Simulation summary

We ran G0W0@ωB97X-D3(BJ)//ωB97X-D3(BJ) on gaseous GeMe4 (name: tetramethylgermane) (remark: not checked against measurements) and found that its binding energy of occupied level 6 (counted from the highest, with levels of like energy grouped) is 21.9 eV and its binding energy of occupied level 7 (counted from the highest, with levels of like energy grouped) is 23.0 eV.